First-principles data

Calculations on an In atom (bonded to 3 Cl, and to 2 O of the surface) of intact adsorbed InCl3 on am-InGaZnO4 with a surface OH concentration of 6.9 per nm² (adsorption density 0.86 nm⁻²) with HSE06 ΔSCF on r²SCAN+rVV10 geometries (remark: not checked against measurements; one small patch, and a learned potential made the glass; the surface is metastable, as it has a lower form; partly dissociated, with a bond stretched by over 18%; a bond of the surface opens) yield a XPS chemical shift of In 3d5/2 vs. In bonded to 3 Cl in InCl3(g) of -2.93 eV. With r²SCAN ΔSCF on r²SCAN+rVV10 geometries, we obtain for a surface In atom (bonded to 5 O, and to N of the adsorbate; 1.2 Å below the adsorbate-free surface's top heavy atom) beside the adsorbed product of the step OH* + aniline → NHPh* + H2O on hydroxylated bixbyite In2O3(111), with 3.4 bridging OH per nm² (coverage 0.56 per nm²) (remark: the product may have lower forms) an In 3d5/2 binding energy shift relative to the substrate peak of 0.13 eV, an initial-state component of the In 3d5/2 binding energy shift with respect to the substrate line of 0.08 eV and an In 3d5/2 final-state shift vs. the substrate line of 0.05 eV. Calculations on an In atom (bonded to 3 C, and to Al and 2 Ru of the surface) of intact adsorbed InMe3 on clean RuAl(110) surface (adsorption density 1.00 nm⁻²) with RPBE ΔSCF on r²SCAN+rVV10 geometries (remark: not checked against measurements; at best metastable, as a reacted form is lower) yield a core-level In 3d5/2 binding-energy shift (relative to In bonded to 3 C in gaseous InMe3, after adding the adsorbate-free surface's work function) of -2.18 eV. Calculations on a surface In atom (bonded to 3 P, and to F of the adsorbate; 0.3 Å below the adsorbate-free surface's top heavy atom) beside reacted XeF2 (split into Xe (with no bond to the surface), F (on P) and F (on In)) on clean InP(110) surface (adsorption density 0.68 nm⁻²) with HSE06 ΔSCF on r²SCAN+rVV10 geometries (remark: its lab check passed, but had no case like this; other products may be lower) yield an In 3d5/2 binding energy shift relative to the substrate peak of -0.17 eV. With HSE06 ΔSCF on r²SCAN+rVV10 geometries, we obtain for an In atom (bonded to 3 C, and to O of the surface) of intact adsorbed InMe3 on OH-terminated α-quartz SiO2(0001) with 9.7 OH nm⁻² as geminal silanols (adsorption density 0.70 nm⁻²) (remark: not checked against measurements) an In 3d5/2 binding energy shift relative to In bonded to 3 C in gas-phase trimethylindium of -1.02 eV. With r²SCAN ΔSCF on r²SCAN+rVV10 geometries, we obtain for an In atom (in CH3In; bonded to C, and to 3 O of the surface) of reacted InMe3 (split into CH3In (on O) and 2 × CH3 (on Al)) on bare α-Al2O3(0001) (coverage 0.73 per nm²) (remark: not checked against measurements; other products may be lower) an In 3d5/2 binding energy shift relative to In bonded to 3 C in gas-phase trimethylindium of -0.20 eV, an initial-state part of the In 3d5/2 shift (relative to In bonded to 3 C in gaseous InMe3) of 0.79 eV and a final-state (screening) part of the In 3d5/2 shift (relative to In bonded to 3 C in gaseous InMe3) of -0.99 eV. With r²SCAN ΔSCF on r²SCAN+rVV10 geometries, we obtain for an In atom (bonded to 2 Si of the surface) of reacted InCl3 (split into In (on Si) and 3 × Cl (on Si)) on bare Si(100), with buckled dimers (p(2×2)) (coverage 0.85 per nm²) (remark: not checked against measurements; other products may be lower; less sure, as electrons probably drifted into a level that the hole pulls down) a XPS chemical shift of In 3d5/2 vs. In bonded to 3 Cl in InCl3(g) of -3.48 eV and a screening contribution to the In 3d5/2 binding energy shift with respect to In bound to 3 Cl atoms in gaseous InCl3 of -2.81 eV.